First-principles data

compound, symmetry, system, theory, remark, result, lab value
3C-SiC, F-43m, -, PBEsol (partly with r2SCAN force constants) + Boltzmann transport (3- and 4-phonon and isotope scattering), only informally compared with measurements, phonon thermal conductivity at 200 K 916 W/m-K; phonon thermal conductivity at room temperature 483 W/m-K; phonon thermal conductivity at 400 K 322 W/m-K; phonon thermal conductivity at 600 K 192 W/m-K, "thermal conductivity = 490 W/(m K) (β (3C), single crystal, 300 K)"
alpha-Ga2O3, R-3c, "B dopant on a Ga site, isotropic average, 1×10²⁰ cm⁻³ neutral defects, B displaced from the lattice site after relaxation", r2SCAN + T-matrix and Boltzmann transport, this method missed its lab check; the change in the bonds probably reaches beyond the atoms calculated, phonon thermal conductivity at 200 K 21.6 W/m-K; phonon thermal conductivity at 400 K 10.4 W/m-K; phonon thermal conductivity at 600 K 7.01 W/m-K, -